Computed values

[r²SCAN molecular dynamics] reconstruction of clean monoclinic HfO₂(001) in which 2 Cl were then put in place of O at 5.7 per nm², recoil ejection of HfCl from the surface, outward-normal kick to the whole HfCl group, 2 Hf-O and 3 Hf-Cl bonds to the surface, Hf 2.26 Å below the highest atom, 1.06 nm² cell, 0 K (remark: not checked against measurements; may be off, as the trajectory didn't conserve energy well): estimated residual outward kinetic energy of HfCl₂O after escape, for a recoil energy of 10.42 eV = 0.06 eV